DFT results

Cu₂InAlS₂Se₂ (space group C2, No. 5)
functional: r2SCAN
direction-averaged hole mass mh (harmonic mean): 0.457 m_0

CsRbIn2As2O (space group Cm)
functional: vdW-DF3-opt2
direction-averaged hole mass mh (harmonic mean): 0.434 m_0
mixing enthalpy with respect to C2/m Cs₂In₂As₂O and C2/m Rb₂In₂As₂O: 2.690 meV atom⁻¹

Ba₂CN₂BrCl (space group P1, No. 1)
functional: r2SCAN
remark: doubtful
direction-averaged hole mass mh (harmonic mean): 7.038 m_0

KSnBr3 (space group Cmcm)
functional: PBEsol
direction-averaged hole mass mh (harmonic mean): 0.542 m_0
Hill-averaged shear modulus GH: 7.26 GPa
E_VRH: 19.38 GPa
Poisson's ratio (Voigt–Reuss–Hill average): 0.336
speed of sound (longitudinal, polycrystalline): 2.705 km/s

NaSrBi (space group P-62m, No. 189)
functional: WC
remark: doubtful: the gap is so narrow that the bands may be inverted
direction-averaged hole mass mh (harmonic mean): 0.081 m_0

InTaO₃ (space group C2/m, No. 12)
functional: PBEsol
remark: doubtful
direction-averaged hole mass mh (harmonic mean): 1.652 m_0

AlAsSiS (space group P3m1)
functional: MS-PBEl
direction-averaged hole mass mh (harmonic mean): 0.611 m_0

Sr₂Ta₂O₇ (space group C2/m, No. 12)
functional: PBEsol
direction-averaged hole mass mh (harmonic mean): 1.661 m_0
Hill-averaged shear modulus GH: 25.71 GPa
E_VRH: 70.35 GPa
Poisson's ratio (Voigt–Reuss–Hill average): 0.368
speed of sound (longitudinal, polycrystalline): 4.704 km/s

TlHgInCl₆ (space group P312, No. 149)
functional: SOGGA11
remark: doubtful: it relaxed to a cell whose proportions differ from the given one's by over 8%
direction-averaged hole mass mh (harmonic mean): 3.494 m_0

Cs₂SCl₄Br₂ (space group I4/mmm, No. 139)
functional: r2SCAN
direction-averaged hole mass mh (harmonic mean): 1.994 m_0

TaMoReS₆ (space group Cm, No. 8)
functional: rev-vdW-DF2
direction-averaged hole mass mh (harmonic mean): 0.892 m_0

CdSnHg₂Se₄ (space group Pmn2₁, No. 31)
functional: r2SCAN+SOC
remark: doubtful
direction-averaged hole mass mh (harmonic mean): 0.905 m_0

CeTi₂O₆ (space group P-31m, No. 162)
functional: r2SCAN+rVV10
direction-averaged hole mass mh (harmonic mean): 2.938 m_0

Al₄SnSiTe₂ (space group I-4, No. 82)
functional: TASK
direction-averaged hole mass mh (harmonic mean): 0.283 m_0

HfZrSiGeO₈ (space group I-4m2, No. 119)
functional: PBEsol
direction-averaged hole mass mh (harmonic mean): 2.747 m_0
Hill-averaged shear modulus GH: 96.17 GPa
E_VRH: 251.6 GPa
C11: 391.6 GPa
C12: 77.61 GPa
C13: 146.9 GPa

CsKMnCl₄Br₂ (space group I-4m2, No. 119)
functional: TM
remark: doubtful
direction-averaged hole mass mh (harmonic mean): 1.317 m_0